Computed values

* wurtzite CdSe in P63mc, Bi substituting for Cd, 1 in 18: DFT (r2SCAN) (remark: doubtful: the k-mesh, or the interpolation on it, may be too coarse) average distance from the dopant site to its 4 nearest neighbors 2.873 angstrom
* SiC2N4 in Pn-3m, Cd substituting for Si, 1 in 4: DFT-PBEsol average distance from the dopant site to its 4 nearest neighbors 2.144 angstrom, relative change in volume per atom -0.341 %
* LiNbO3-type ZnSnO3 in R3c, Si substituting for O, 1 in 24: hybrid DFT (HSE06) (remark: doubtful: the cells may differ in a second way, such as a distortion that only some of them made, so their differences needn't come from the stated change) average distance from the dopant site to its 4 nearest neighbors 2.239 angstrom
* Mg₂C in Fm3̄m, substitutional Se impurity at the Mg site, on 1 of 32 sublattice sites: DFT (r2SCAN) (remark: doubtful: a label or description may not fit the structure that was computed) average distance from the dopant site to its 4 nearest neighbors 2.358 angstrom
* 24R-SiC, substitutional Se impurity at the C site (site 7 of 8), 12.5% Se-doped: DFT (r2SCAN) average distance from the dopant site to its 4 nearest neighbors 2.877 angstrom, relative change in volume per atom 15.56 %
* K2FeGeTe4 in I-42m, Cr substituting for Fe, 1 in 4: DFT (r2SCAN) (remark: doubtful: the run may have ended in a false, metastable or unconverged electronic or spin state) average distance from the dopant site to its 4 nearest neighbors 2.752 angstrom
* Sc₂SSe₂ in Immm, substitutional As impurity at the Se site, 6.25% As-doped: DFT (r2SCAN) (remark: doubtful: the cells may be in different spin or electronic states, so their differences needn't come from the stated change) average distance from the dopant site to its 4 nearest neighbors 2.698 angstrom
* SiO₂ in P2₁2₁2₁, substitutional Pt impurity at the Si site (site 1 of 2), 12.5% Pt-doped: DFT (r2SCAN) average distance from the dopant site to its 4 nearest neighbors 1.893 angstrom, relative change in volume per atom 1.041 %
* InAl₄N₂P₃ in R3m, substitutional As impurity at the P site (site 2 of 3), 16.7% As-doped: DFT (r2SCAN) (remark: doubtful: the k-mesh, or the interpolation on it, may be too coarse) average distance from the dopant site to its 4 nearest neighbors 2.373 angstrom
* Cu₂HgSnS₄ in I4̄2m, substitutional Ga impurity at the Sn site, on 1 of 4 sublattice sites: DFT (r2SCAN) (remark: doubtful: two programs disagree under PBEsol) average distance from the dopant site to its 4 nearest neighbors 2.299 angstrom
* NbVO5 in Pnma, Au substituting for V, 1 in 4: DFT (r2SCAN) average distance from the dopant site to its 4 nearest neighbors 1.918 angstrom, relative change in volume per atom -2.439 %
* Bi2Se3O10 in C2/c, Au substituting for Se (4-fold site), 1 in 6: DFT (r2SCAN) average distance from the dopant site to its 4 nearest neighbors 1.894 angstrom, relative change in volume per atom -1.745 %
* TeSe2, Bi substituting for Te in a sheet, 1 in 12: hybrid DFT (HSE06) average distance from the dopant site to its 4 nearest neighbors 2.967 angstrom
* chalcopyrite ZnGeAs₂, substitutional Ni impurity at the Zn site, 25% Ni-doped: DFT (r2SCAN) (remark: doubtful: the cells may be in different spin or electronic states, so their differences needn't come from the stated change) average distance from the dopant site to its 4 nearest neighbors 2.282 angstrom
* CuBC4N4 in P-43m, Ir substituting for Cu, 1 in 4: DFT (r2SCAN) average distance from the dopant site to its 4 nearest neighbors 1.935 angstrom, relative change in volume per atom -3.645 %
* ZrSiO₄ in I4₁/amd, substitutional Na impurity at the Si site, on 1 of 6 sublattice sites: DFT (r2SCAN) average distance from the dopant site to its 4 nearest neighbors 2.190 angstrom, relative change in volume per atom 3.534 %